When a surface Ti atom (bonded to 4 O and Cl, and to F of the adsorbate; 2.6 Å below the adsorbate-free surface's top heavy atom) beside reacted F2 (split into 2 × F (on Ti)) on chlorinated rutile TiO2(110), with 2.6 terminal Cl and 2.6 bridging Cl per nm² (coverage 0.87 per nm²) is calculated with r2SCAN+rVV10 (remark: other products may be lower), the distance from Ti to its nearest bonded O neighbour is 1.84 Å, the max. Ti-O bond distance is 2.01 Å, the Ti–Cl bond length is 2.45 Å and the r(Ti_surf–F_ads) is 2.01 Å.